Q: What does DFT (r2SCAN) give for the ordered K0.5Na0.5O (10-11) surface (space group P6_3/mmc)?
A: The ionization potential (IP) is 1.81 eV.

Task: estimate the r2SCAN+rVV10 result for HfSn2S4 (space group Pbam).
Answer: mass density 4.93 g/cm3, ΔE vs. competing phases 31 meV per atom and cohesive energy Ec 4.75 eV atom⁻¹

Q: What does r2SCAN+rVV10 give for Sm12Ni27Sb20 (space group P-6)?
A: The lowest Drude plasma frequency in any crystal direction is 1.11 eV, the maximum plasma energy ħω_p is 3.12 eV, the plasma frequency along the a axis is 1.11 eV, the ωp (E ∥ b) is 1.11 eV, the c-axis plasma frequency is 3.12 eV and the rms group velocity of electrons at the Fermi energy is 2.30 10⁵ m/s.

Task: estimate the DFT (r2SCAN) result for ordered BeGe0.5Si0.5N2 (space group Pc).
Answer: r2SCAN-BTE κl ∥ a at room temperature 76.85 W/m-K, b-axis κl at room temperature obtained by solving the BTE with the r²SCAN functional 74.15 W/m-K, lattice thermal conductivity along [001] at room temperature obtained by solving the BTE with r2SCAN force constants 74.71 W/m-K, phonon mean free path at 50% cumulative lattice thermal conductivity at room temperature (BTE, r2SCAN) 290.2 nm, lattice contribution to the thermal conductivity at room temperature (directional average, single isotope per element, r2SCAN + BTE) 84.73 W/m-K and four-phonon (4ph) share of scattering among the phonons responsible for heat transport at room temperature from the Peierls–Boltzmann equation in r2SCAN 1.0 %